r2SCAN+U gives Ba₃Mn₂HfO₉ (P6₃/mmc) (at T = 300 K) a median free path of the heat carriers of 75 nm, a median velocity of the phonons responsible for heat conduction of 3.1 km s⁻¹ and a median heat-carrier lifetime of 16 ps.

r2SCAN predicts that La₃Ga₃Al₂SnO₁₄ (P321) (at T = 300 K) has a median free path of the heat carriers of 1.5 nm, a median velocity of the phonons responsible for heat conduction of 1.8 km s⁻¹ and a median heat-carrier lifetime of 1.0 ps.

r2SCAN gives SrBe₃O₄ (P6̄2c) (at T = 600 K) a median free path of the heat carriers of 4.0 nm, a median velocity of the phonons responsible for heat conduction of 3.8 km s⁻¹ and a median heat-carrier lifetime of 1.0 ps.

r2SCAN+rVV10 gives CdZn₄Te₄S (Imm2) (at T = 300 K) a median free path of the heat carriers of 200 nm, a median velocity of the phonons responsible for heat conduction of 2.0 km s⁻¹ and a median heat-carrier lifetime of 92 ps.